Computed values

LAK ΔSCF on r2SCAN geometries predicts that an In atom (neighbours O at 2.12, 2.14, 2.16, 2.17 and 2.17 Å; nearest metal In at 3.02 Å) in a-InGaZnO<sub>4</sub> model prepared by cooling at 270 K/ps (defect-free, quenched sample 2) (remark: not checked against measurements; a learned potential made the glass) has an In 3d BE shift vs. mean In BE of the defect-free film of 0.24 eV.